PBEsol predicts that a neutral W-on-Ti antisite defect (WTi) (site 1 of 2) in Ti2TaW2N5 [P3m1, trigonal] (40-atom supercell, referenced to the pure elements) has an energy of formation of 2.05 eV.
r2SCAN gives the (110) facet of NaLiZnSe2 [C2/m, monoclinic] (d_slab = 15.2 Å) an ionization potential of 5.30 eV.
r2SCAN gives a substitutional Mn impurity at the Mo site (MnMo) in cubic BaMoO3 (1 of 8 replaced) a DOS near EF (about ±0.4 eV) of 0.353 states/eV per atom, a total spin moment per cell of 7.221 Bohr magnetons and a largest local magnetic moment (spin contribution) of 4.244 Bohr magnetons.
HSE06 gives a neutral Mo interstitial (Mo_{i}) in Ti7MoCN3 [Cm, monoclinic] (36 atoms per supercell) a DOS near EF (about ±0.4 eV) of 0.339 states/eV per atom.
r2SCAN+D3(BJ) predicts that a neutral Sr-on-Li antisite defect (SrLi) in Li2BaSrSb2 [P-3m1, trigonal] (24-atom supercell, referenced to the pure elements) (remark: doubtful: it includes the strain energy of another functional's geometry) has an energy of formation of 1.33 eV.
HSE12s gives the (11-20) facet of LaYAsSb [R3m, rhombohedral] (d_slab = 8.6 Å) a theoretical electronic band gap of 0.20 eV.
r2SCAN predicts that MgYHgTl [Imm2] has a theoretical electronic band gap of 0.00 eV.
BEEF-vdW gives Nb8Mo [I4/mmm, tetragonal] a DOS near EF (about ±0.2 eV) of 1.372 states/eV per atom.
BEEF-vdW predicts that Ta3Ni [Pm-3n, cubic] has a DOS near EF (about ±0.4 eV) of 1.050 states/eV per atom.
r2SCAN gives the (010) facet of PtAg [Pmmn, orthorhombic] (d_slab = 11.8 Å) (remark: doubtful: the cells may differ in a second way, such as a distortion that only some of them made, so their differences needn't come from the stated change) a DOS near EF (about ±0.2 eV) of 0.508 states/eV per atom.
PBEsol+U gives thortveitite-type Sc2Ge2O7 a theoretical widest DOS gap near the Fermi level EF of 4.439 eV and a theoretical energy gap between occupied and unoccupied states of 4.439 eV.
AM05 gives a substitutional Cd impurity at the Ag site (CdAg) (site 2 of 2) in PtAgO2 [P2/m, monoclinic] (1 of 6 replaced) (remark: doubtful: it includes the strain energy of another functional's geometry) an energy of substitution of -0.63 eV.
r2SCAN+D3(BJ)-ATM gives Hf substituting for Ti in TiV5 [C2/m] (1 in 4) a DOS near EF (about ±0.4 eV) of 1.488 states/eV per atom.
TASK predicts that the (010) facet of RhAsS [Pca21, orthorhombic] (d_slab = 17.3 Å) has an ionization potential of 4.86 eV.
HSE06 predicts that a neutral In vacancy (VIn) in Mg2NbIn [P4/mmm, tetragonal] (32-atom supercell, referenced to the pure elements) (remark: doubtful: it includes the strain energy of another functional's geometry) has an energy of formation of 3.01 eV.
r2SCAN+SOC predicts that LaRh4In6 [I-42m, tetragonal] (remark: doubtful: it includes the strain energy of another functional's geometry) has an enthalpy of formation of -0.53 eV atom⁻¹.